Calculated properties

ScTi2N2 (R-3m) was studied in r2SCAN, where its total magnetic moment per atom equals 0.00 μ_B/atom.
a trirutile Al2TeO6(100) slab was studied in r2SCAN, where its E_surf equals 1.72 J/m^2.